DFT results

Formula  Symmetry  System  experimental value  Functional  Remark  Result
PbZn₂SeTe₂  Cm, no. 8  on the lattice of PbCd2SeTe2  -  DFT-PBEsol  -  calculated minimum direct energy gap 1.208 eV
SrNiSi  P4/nmm, no. 129  -  -  hybrid DFT (HSE06)  -  electronic DOS in a window of about ±0.2 eV centered on the Fermi energy 0.513 states/eV per atom; Hill shear modulus 21.97 GPa; VRH Young's modulus 52.95 GPa; elastic stiffness constant C11 102.2 GPa; elastic stiffness constant C12 -0.56 GPa; elastic stiffness constant C13 13.21 GPa
GaAlNP  P3m1, no. 156  +3% uniaxial strain along [0001]  -  SCAN+rVV10  -  average volume per atom 15.7 Å³/atom
Al₅P₄Sb  I4̄m2, no. 119  -  -  PET-OMat-S (machine-learned potential)  -  elastic stiffness constant C44 50.54 GPa; Poisson's ratio (Voigt–Reuss–Hill average) 0.269; empirically estimated Vickers hardness 6.049 GPa; longitudinal sound velocity vl (polycrystalline) 6.718 km/s; polycrystalline transverse sound velocity 3.776 km/s; Debye characteristic temperature from elastic data 443.2 K
SnSi₂Ge₃  P3m1, no. 156  -  -  DFT-PBEsol  -  calculated energy gap 0.00 eV
Cr₄Mg  P1̄, no. 2  -  -  DFT-PBEsol  -  electronic DOS in a window of about ±0.4 eV centered on the Fermi energy 0.912 states/eV per atom
Mn3Sn  P4mm  -  Mn3Sn (phase not stated): ordered moment = 3 μB (for Mn, approximate, non-collinear 120 degree order)  DFT (r2SCAN)  -  electronic DOS in a window of about ±0.4 eV centered on the Fermi energy 0.717 states/eV per atom; largest local magnetic moment (spin contribution) 3.856 μ_B
Pb₂Si₃C₄Ge  I4̄m2, no. 119  on the lattice of Sn2Si3C4Ge  -  revTPSS  -  electronic DOS in a window of about ±0.2 eV centered on the Fermi energy 0.119 states/eV per atom
NiAs-type MgTe  P63/mmc  +0.5% biaxial strain in the (0001) plane  -  AM05  without LO-TO splitting  highest-frequency Γ mode without LO–TO splitting 304 cm^-1
Mo4C2SiGe  P-6m2  -  -  DFT (LDA)  -  average volume per atom 12.6 Å³/atom
W2TiSiC4  P3m1  +2% biaxial strain in the (0001) plane  -  DFT-PBEsol  -  softest optical mode frequency at q = 0 (negative if unstable) 64.89 cm^-1
Ti₃VRh₂Pt₂  Fmmm, no. 69  -  -  MACE-MPA-0 (machine-learned potential)  not the ground state  polycrystalline transverse sound velocity 2.512 km/s; Debye characteristic temperature from elastic data 340.6 K
L12 Pd₃Ag  -  -1.5% biaxial strain in the (001) plane  -  EAM (force field)  without LO-TO splitting  highest-frequency Γ mode without LO–TO splitting 211 cm^-1
Ga₆AlP₃Sb₄  R3m, no. 160  -  -  DFT (r2SCAN)  -  mass per unit volume 4.838 g/cm³; average nearest-neighbour interatomic distance 2.484 angstrom; unit-cell edge length a 4.140 angstrom; c 71.13 angstrom; mean bond length between the Sb site and its 4 nearest neighbours 2.601 angstrom
ZrTaGa₄Al₆  I4̄2m, no. 121  -  -  PET-OMat-S (machine-learned potential)  -  average volume per atom 17.7 Å³/atom
CsVAs₂  Fd3̄m, no. 227  -  -  DFT (r2SCAN)  -  electronic DOS in a window of about ±0.2 eV centered on the Fermi energy 0.509 states/eV per atom